Calculated properties

Calculations on ScSbNi<sub>2</sub>O<sub>6</sub> [R3, #146] (-1.5% isotropic strain within the (11-20) plane) with DFT (r2SCAN) (remark: not the ground state) yield a volume of 10.6 Å³/atom.
Calculations on HfRhCuSi<sub>2</sub> [F222, #22] with AM05 yield a calculated band gap of 0.00 eV.
Calculations on InGa<sub>5</sub>As<sub>3</sub>Sb<sub>3</sub> [P3m1, #156] (+2.4% (0001) biaxial strain, out-of-plane dimension fixed) with PET-MAD-S 1.6 (machine-learned potential) yield an energy relative to the unstrained cell of 12.32 meV/atom and a mean in-plane stress, positive in tension of 2.910 GPa.
Calculations on Mg<sub>5</sub>STe<sub>4</sub> [R3m, #160] with hybrid DFT (HSE06) (remark: without LO-TO splitting) yield a top optical phonon of 367 cm-1.
Calculations on Fe<sub>2</sub>Co<sub>3</sub>Ge [P-3m1, #164] (-3% [0001] uniaxial strain, lateral dimensions fixed) with hybrid DFT (HSE06) yield a density of states within about 0.2 eV of the Fermi level of 0.110 states/eV per atom, a spin polarisation near the Fermi level of 99.97 %, a largest spin moment on one atom of 3.308 μB, an energy relative to the unstrained cell of 14.36 meV/atom and a uniaxial stress, positive in tension of -13.55 GPa.
With GAM, we obtain for Ag2GaAlO4 [I-4] a volume of 14.1 Å³/atom.
With DFT (r2SCAN), we obtain for Pt<sub>3</sub>Se<sub>6</sub>S<sub>2</sub> [P1, #1] (remark: doubtful: the cell and its end members may not have kept one structure) an energy of mixing from Pt3Se8 and Pt3S8 in the R-3 structure of 4.525 meV/atom.
With DFT (r2SCAN), we obtain for InGa<sub>3</sub>N<sub>3</sub>As [Cm, #8] a volume of 14.7 Å³/atom.
With DFT (r2SCAN), we obtain for LaSc<sub>3</sub>N<sub>4</sub> [P-43m, #215] a lowest optical phonon at the zone centre (negative if imaginary) of 154.8 cm⁻¹, a mean lattice thermal conductivity at 300 K of 23.60 W/(m K) and a mean lattice thermal conductivity at 300 K with a single isotope of each element of 23.61 W/(m K).
Calculations on SrScInO4 [Cmc21] with DFT (r2SCAN) yield a mean distance from In to its 6 nearest neighbours of 2.216 Å.
With DFT (r2SCAN), we obtain for RbO<sub>2</sub>Cl [Cmcm, #63] (strained +5.4% in shear between [001] and [100]) an energy relative to the unstrained cell of 1.044 meV/atom and a shear stress of 0.311 GPa.
Calculations on Na3HF2 [P-3m1] with DFT-PBEsol yield an energy of formation of -1.88 eV/atom.
Calculations on LaZrNi2 [Amm2] with DFT (r2SCAN) yield a volume of 19.3 Å³/atom.
With optB88-vdW, we obtain for Mn<sub>2</sub>STe [Pmn2<sub>1</sub>, #31] (1.5 GPa) a net moment of 2.43 μB/atom.
With PET-OMat-S+D3(BJ) (machine-learned potential), we obtain for calcium perrhenate [P-3m1, #164] an elastic constant C44 of 28.78 GPa and a Poisson's ratio (Hill average) of 0.187.
With DFT (r2SCAN), we obtain for Ba<sub>5</sub>SSe<sub>4</sub> [Immm, #71] (remark: doubtful) a mean electron mass of 0.43 m_e.
With DFT-PBEsol, we obtain for ZrTiFeAl<sub>3</sub> [R3m, #160] a bulk modulus of 127 GPa.
With DFT (r2SCAN), we obtain for Cd<sub>4</sub>SSe<sub>3</sub> [Pmn2<sub>1</sub>, #31] (3 GPa) a lowest optical phonon at the zone centre (negative if imaginary) of 27.49 cm⁻¹.
Calculations on CsKOsO<sub>4</sub> [I-4, #82] with MACE-MPA-0 (machine-learned potential) yield a lowest optical phonon at the zone centre (negative if imaginary) of 56.51 cm⁻¹.
With DFT-PBEsol, we obtain for CaInO<sub>6</sub>I [P312, #149] an elastic Debye temperature of 410.0 K.
With DFT-PBEsol, we obtain for Sc<sub>2</sub>BiAsO<sub>6</sub> [R3m, #160] (remark: doubtful: two programs disagree under PBEsol) a birefringence (extraordinary less ordinary index) of -0.094.
With N12, we obtain for Y<sub>2</sub>ZrN<sub>3</sub> [I4/mmm, #139] an energy of formation of -1.59 eV/atom.
With DFT (r2SCAN), we obtain for NbVFe [Imma] (-2.4% biaxial strain in the (010) plane) (remark: without LO-TO splitting) a top optical phonon of 410 cm-1.
Calculations on TaNbAsN [Pc, #7] with DFT-PBEsol yield a volume of 16.0 Å³/atom.
Calculations on NbMo [Cmmm, #65] with DFT (r2SCAN) yield a density of states within about 0.2 eV of the Fermi level of 0.610 states/eV per atom, a mean Fermi velocity of 7.709 10⁵ m/s, a shear modulus (Hill average) of 71.03 GPa, a Young's modulus (Hill average) of 192.8 GPa, a Poisson's ratio (Hill average) of 0.357 and a longitudinal speed of sound in a polycrystal of 5.832 km/s.
Calculations on Sr<sub>6</sub>S<sub>5</sub>Se [C2/m, #12] with PET-MAD-S 1.6 (machine-learned potential) yield a volume of 28.2 Å³/atom.
With DFT-PBEsol, we obtain for Ca2PdAgP2 [P-6m2] a volume of 19.8 Å³/atom.
Calculations on InGaSSe<sub>2</sub> [R3m, #160] with HSE06+D3 yield a calculated smallest direct gap of 1.531 eV.
With vdW-DF-cx, we obtain for CaInI<sub>3</sub> [Cmcm, #63] a volume of 38.4 Å³/atom.
Calculations on AcBiRb2S4 [P2/m] with LDA+SOC (remark: doubtful: it includes the strain energy of another functional's geometry) yield an energy of formation of -1.39 eV/atom.
Calculations on RhCu<sub>2</sub>In [Cmmm, #65] with DFT (r2SCAN) yield a lattice constant a of 5.365 Å, a lattice constant b of 5.367 Å, a lattice constant c of 3.940 Å, a density of 10.10 g/cm³, a mean distance to the nearest neighbour of 2.683 Å and a mean distance from In to its 12 nearest neighbours of 2.718 Å.
Calculations on GaAl<sub>2</sub>P<sub>2</sub>Sb [I-4m2, #119] (-3.6% [001] uniaxial strain, lateral dimensions fixed) with WC yield a calculated smallest direct gap of 0.850 eV.